Calculated properties

* alpha-GeSe (space group No. 62), Al dopant on a Ge site (AlGe): r²SCAN+rVV10 with HSE06 band edges (remark: this method missed its lab check) highest stable charge 1 e, lowest stable charge -1 e
* SiH2 adsorbed on α-cristobalite SiO2(101) with 2.4 × 10¹⁴ OSiMe3 and 2.4 × 10¹⁴ OH per cm², coverage 0.61 per nm², reacted: SiCH5 (with CH3 from the surface, on Si): rev-vdW-DF2//r²SCAN+rVV10 (remark: not checked against measurements; one of several forms of this termination; other products may be lower) reactive adsorption energy from the gas (negative if exothermic) -2.46 eV
* gas-phase reaction AlF(OH)2 → AlF(OH) + OH: a collision-limit estimate on ωB97M(2)//PBE0-D3(BJ) (remark: not checked against measurements) log10 of an upper bound on the high-pressure rate constant in s⁻¹ (200 °C) -40.5, log10 of an upper bound on the high-pressure rate constant in s⁻¹ (300 °C) -30.3, log10 of an upper bound on the high-pressure rate constant in s⁻¹ (400 °C) -23.2
* gaseous In(OiPr), name: isopropoxoindium: CCSD(T)//ωB97X-D3(BJ) (remark: not checked against measurements) vertical ionization energy 8.65 eV, adiabatic ionization energy 8.33 eV, adiabatic electron affinity 0.20 eV, anion vertical detachment energy 0.26 eV